| formula | symmetry | system | theory | remark | result |
|---|---|---|---|---|---|
| TiSi$_3$O$_8$ | P2/m, #10 | O-site N (site 4 of 4), 12.5% N substitution | WC | - | net spin moment of the cell 1 μB; largest spin moment on one atom 0.554 μB |
| TaIrCoAl | R3m, #160 | Al-site Ge, 1-in-8 replacement | r2SCAN | doubtful | net spin moment of the cell 0.035 μB; largest spin moment on one atom 1.674 μB |
| trirutile-type MgBi$_2$O$_6$ | - | Mg-site Nb, 1-in-4 replacement | SCAN+rVV10 | doubtful | net spin moment of the cell 0.044 μB; largest spin moment on one atom 0.006 μB |
| MnPt$_5$P | P4/mmm, #123 | neutral N at an interstitial site, 28-atom simulation cell | HISS | - | net spin moment of the cell 19.38 μB; largest spin moment on one atom 4.517 μB |
| Cs$_4$FeO$_3$ | P-1, #2 | Fe-site Al, 1-in-4 replacement | HSE06 | doubtful: two programs disagree under PBEsol | net spin moment of the cell 13 μB |
| melilite-type K$_2$CoV$_2$O$_7$ | - | neutral Cu at an interstitial site, 24-atom simulation cell | LDA+U | - | net spin moment of the cell 7 μB; largest spin moment on one atom 2.606 μB |
| γ′-Ni3Al | Pm-3m | Nb substituting for Ni, 1 in 24 | r2SCAN | doubtful | net spin moment of the cell 2.887 μB |
| ZrTi$_2$Fe$_3$ | P4/mmm, #123 | Fe-site Co (next to 6 Fe, 4 Ti and 4 Zr), 1-in-12 replacement | PBEsol | doubtful | net spin moment of the cell 0.891 μB |
| TaSe2H | R3m | neutral H vacancy, 28-atom cell | rev-vdW-DF2 | doubtful: the moment doesn't fit the electron count, so bands are partly filled on this k-mesh | net spin moment of the cell 0.802 μB; largest spin moment on one atom 0.141 μB |
| ordered Ga$_{0.25}$Al$_{0.75}$N | Cc, #9 | neutral missing Al atom (site 2 of 3), 32-atom simulation cell | r2SCAN | doubtful | net spin moment of the cell 3 μB |
| Hf$_2$SnGeO$_8$ | Pm, #6 | O-site N (site 5 of 8), 1-in-16 replacement | PBEsol | - | net spin moment of the cell 1 μB; largest spin moment on one atom 0.622 μB |
| rhombohedral Al$_4$C$_3$ | - | Al-site Li (site 2 of 2), 1-in-16 replacement | SCAN | doubtful: the moment doesn't fit the electron count, so bands are partly filled on this k-mesh | net spin moment of the cell 0.925 μB; largest spin moment on one atom 0.252 μB |
| MgCdZn2O4 | Pmm2 | neutral Mg vacancy, 32-atom cell | PBEsol | - | net spin moment of the cell 2 μB; largest spin moment on one atom 0.296 μB |
| AgCNS | Pnnm, #58 | N-site Se, 25% Se substitution | MS-B86bl | - | net spin moment of the cell 1 μB; largest spin moment on one atom 0.351 μB |
| ordered Ta$_{1.5}$Nb$_{0.5}$O$_5$ | P1, #1 | neutral missing Ta atom (site 1 of 3), 28-atom simulation cell | LDA | - | net spin moment of the cell 1 μB; largest spin moment on one atom 0.446 μB |
| MgO | Fm-3m, #225 | Mg-site Nb, 12.5% Nb substitution | WC | - | net spin moment of the cell 3 μB; largest spin moment on one atom 1.739 μB |
| scheelite-type BaWO$_4$ | I4$_1$/a, #88 | W-site Fe, 1-in-4 replacement | PBEsol | - | net spin moment of the cell 2 μB; largest spin moment on one atom 1.231 μB |
| AgInTe2 | I-42d | Hf substituting for Ag, 1 in 10 | r²SCAN+D3(BJ) | doubtful: the moment doesn't fit the electron count, so bands are partly filled on this k-mesh | net spin moment of the cell 2.25 μB; largest spin moment on one atom 0.808 μB |
| ordered MgSe$_{0.25}$Te$_{0.75}$ | R3m, #160 | Se-site Br, 1-in-4 replacement | AM05 | doubtful | net spin moment of the cell 0.184 μB; largest spin moment on one atom 0.024 μB |
| SbS2 | - | Bi substituting for S (next to 1 Sb) in a sheet, 1 in 20 | LDA | - | net spin moment of the cell 0.982 μB; largest spin moment on one atom 0.131 μB |
| cotunnite HfO$_2$ | - | Hf-site Cu, 1-in-16 replacement | r2SCAN | doubtful | net spin moment of the cell 1 μB; largest spin moment on one atom 0.923 μB |
| Ca$_3$RuO$_6$ | R-3, #148 | O-site S (site 2 of 2), 1-in-24 replacement | r²SCAN0 | - | net spin moment of the cell 8 μB |
| FrSbO$_3$ | P-1, #2 | neutral missing Sb atom, 30-atom simulation cell | PBEsol | doubtful: the cell isn't fully relaxed | net spin moment of the cell 5 μB; largest spin moment on one atom 0.658 μB |
| Ti2Mo2S7Te | P3m1 | Bi substituting for Ti (3-fold site), 1 in 8 | r2SCAN | doubtful | net spin moment of the cell 1.27 μB |
| ZrF$_4$ | I4$_1$/amd, #141 | Zr-site Sb, 1-in-8 replacement | r2SCAN | - | net spin moment of the cell 1 μB; largest spin moment on one atom 0.265 μB |
| rock-salt CaO | - | Ca-site Ag, 1-in-27 replacement | r2SCAN | - | net spin moment of the cell 1 μB; largest spin moment on one atom 0.329 μB |
| CaLaAuSn | F-43m, #216 | Sn-site Sb, 1-in-8 replacement | LDA | doubtful | net spin moment of the cell 0.004 μB; largest spin moment on one atom 0.000 μB |
| Ga4Al3N3P4 | Cm | C substituting for N (next to 4 Al), 1 in 9 | PBEsol | doubtful | net spin moment of the cell 0.044 μB; largest spin moment on one atom 0.030 μB |
| ThNAt | P4/nmm | Ge substituting for N, 1 in 8 | r²SCAN+D3(BJ) | - | net spin moment of the cell 1 μB; largest spin moment on one atom 0.316 μB |
| SrGeN2 | P21/c | neutral N vacancy (3-fold site), 32-atom cell | PBEsol | - | net spin moment of the cell 1 μB; largest spin moment on one atom 0.109 μB |
| ordered ZnS$_{0.75}$Te$_{0.25}$ | R3m, #160 | neutral missing Zn atom (site 4 of 4), 32-atom simulation cell | r²SCAN+D4 | doubtful | net spin moment of the cell 0.222 μB; largest spin moment on one atom 0.079 μB |
| Ag$_3$VTe$_4$ | P-43m, #215 | Ag-site Cd, 1-in-12 replacement | r2SCAN | - | net spin moment of the cell 1 μB; largest spin moment on one atom 1.021 μB |